Simulation summary

At the rev-vdW-DF2 level, stepped Ru(10-15) with one top-plane Ru atom replaced by Mn shows a height of Mn above the clean surface's top atoms of 0.05 Å, a displacement of Mn from the lattice site of 0.07 Å, a distance from Mn to the nearest Ru of 2.57 Å, a Bader charge of Mn of 0.49 e, a change in the slab's magnetic moment of 3.0 μB and a largest displacement of a host atom of 0.05 Å.